r2SCAN with HSE06 band edges gives Ni_Ta in monoclinic In1 O6 Sr2 Ta1 (space group P21/c) (remark: further charges may be stable) an emission width at 300 K (electron capture at charge -1) of 0.62 eV.
r2SCAN with HSE06 band edges gives W_Ta in M-terbium tantalate (remark: further charges may be stable) an emission width at 300 K (hole capture at charge 0) of 0.70 eV.
r2SCAN with HSE06 band edges gives vanadium on the Mg site in orthorhombic MgSe2O5 (magnesium diselenite) (space group Pbcn) an emission width at 300 K (hole capture at charge 0) of 0.63 eV.
r2SCAN with HSE06 band edges predicts that Fe_Ti in orthorhombic BaTi2O5 (barium dititanate) (space group Pnma) (site 4c at 0.27 0.25 0.9) has an emission width at 300 K (hole capture at charge -1) of 0.66 eV.
r2SCAN with HSE06 band edges predicts that a vanadium interstitial in scheelite-type yttrium orthovanadate has an emission width at 300 K (hole capture at charge +2) of 0.57 eV.
r2SCAN with HSE06 band edges predicts that Li_Sr in tetragonal strontium magnesium molybdate has an emission width at 300 K (electron capture at charge 0) of 0.65 eV.
r2SCAN with HSE06 band edges predicts that interstitial Bi in Sr2Bi2O7 (space group Imma) has an emission width at 300 K (hole capture at charge +4) of 0.36 eV.
HSE06 predicts that N_Al in monoclinic Al7 B1 N8 (space group Cm) (site 4b at 0.26 0.25 0.51) has an emission width at 300 K (electron capture at charge +1) of 0.68 eV.
r2SCAN with HSE06 band edges predicts that Nb_Th in monoclinic Mo4 O16 Rb4 Th1 (space group C2/c) (remark: further charges may be stable) has an emission width at 300 K (hole capture at charge 0) of 0.61 eV.
r2SCAN with HSE06 band edges predicts that V_Cs in beta-Cs2I4O11 (site 4e at 0.12 0.25 0.06) has an emission width at 300 K (electron capture at charge 0) of 0.74 eV.
r2SCAN with HSE06 band edges gives vanadium on the Hf site in cotunnite hafnium oxide an emission width at 300 K (electron capture at charge 0) of 0.60 eV.
r2SCAN with HSE06 band edges gives Cl_O in orthorhombic Ge1 O4 Ti1 (space group Cmmm) (site 4h at 0.2 0 0.5) (remark: further charges may be stable) an emission width at 300 K (hole capture at charge 0) of 0.57 eV.
r2SCAN with HSE06 band edges gives Bi_Ba in monoclinic Ba2 Bi1 O6 Ta1 (space group C2/m) (remark: further charges may be stable; The perfect crystal gains by a distortion that a defect or a carrier set off in another calculation, so it is probably unstable at 0 K, and these numbers are for the undistorted form) an emission width at 300 K (electron capture at charge -2) of 0.54 eV.
r2SCAN with HSE06 band edges gives W on Ta's site in NaBa3TaO6 (space group R-3c) an emission width at 300 K (hole capture at charge 0) of 0.66 eV.
r2SCAN with HSE06 band edges gives W on Sc's site in Sc6WO12 (space group R-3) an emission width at 300 K (hole capture at charge +2) of 0.66 eV.
r2SCAN with HSE06 band edges gives Ba_In in bixbyite indium oxide (space group Ia-3) (site 8a at 0 0 0) an emission width at 300 K (electron capture at charge 0) of 0.57 eV.
r2SCAN with HSE06 band edges predicts that W_Nb in tetragonal K1 La1 Na1 Nb1 O5 (space group P4/nmm) has an emission width at 300 K (hole capture at charge 0) of 0.72 eV.
r2SCAN with HSE06 band edges gives interstitial Al in ZnAl2Se4 (space group I-4) an emission width at 300 K (electron capture at charge +2) of 0.53 eV.
r2SCAN with HSE06 band edges predicts that W_Ta in monoclinic Li1 O8 Ta3 (space group C2/c) (site 8f at 0.24 0.09 0.75) has an emission width at 300 K (hole capture at charge 0) of 0.72 eV.
r2SCAN with HSE06 band edges predicts that vanadium on the Sm site in rhombohedral O2 Rb1 Sm1 (space group R-3m) (remark: further charges may be stable) has an emission width at 300 K (hole capture at charge +1) of 0.67 eV.
r2SCAN with HSE06 band edges gives Sb_W in monoclinic tungsten trioxide (space group P21/c) (site 4e at 0.03 0.03 0.28) an emission width at 300 K (electron capture at charge 0) of 0.66 eV.